First-principles data

| formula | symmetry | case | method | remark | result |
|---|---|---|---|---|---|
| VIrSn | F-43m | - | LDA | - | E_form -0.29 eV atom⁻¹ |
| BaPbBO₃Br | P3 | - | SevenNet-0 (machine-learned potential) | - | E_form -2.25 eV atom⁻¹ |
| Ag₆AsPS₈ | Pm | - | PBEsol | - | longitudinal sound speed in the polycrystalline material 3.974 km/s; vt (polycrystal) 1.751 km/s; elastic Debye temperature θD 212.7 K |
| BaMg₂P₂ | P3̄m1 | - | r2SCAN | - | calculated min. direct gap 2.101 eV |
| RbScGeBr₆ | P312 | - | r2SCAN | doubtful: two programs disagree under PBEsol | direction-averaged hole mass mh (harmonic mean) 6.364 m_e |
| PtNiSi | P4/nmm | - | MACE-MPA-0 (machine-learned potential) | - | lowest optical-branch frequency at the BZ center (negative for an imaginary mode) 87.66 1/cm |
| hexagonal close-packed Ni | - | - | HSE06 | doubtful: the run may have ended in a false, metastable or unconverged electronic or spin state | lowest optical-branch frequency at the BZ center (negative for an imaginary mode) 133.0 1/cm |
| Zr₂Cd | I4/mmm | - | LDA | - | lowest optical-branch frequency at the BZ center (negative for an imaginary mode) 101.4 1/cm |
| TiTa2Mn3 | P4/mmm | - | PBEsol | - | magnetic moment per atom 0.05 μB per atom |
| BaAuCd3 | I4mm | - | HSE06 | - | calculated Eg 0.00 eV |
| rock-salt ZnO | Fm-3m | -1.5% uniaxial strain along [111], other dimensions held | rigid-ion Morse (force field) | - | E_strain 2.298 meV atom⁻¹; applied uniaxial stress (σ > 0 for tension) -5.466 GPa |
| CaLaPdZn₂ | Imm2 | (100) biaxial strain, ε = +2.4% | r2SCAN | - | lowest optical-branch frequency at the BZ center (negative for an imaginary mode) 71.91 1/cm |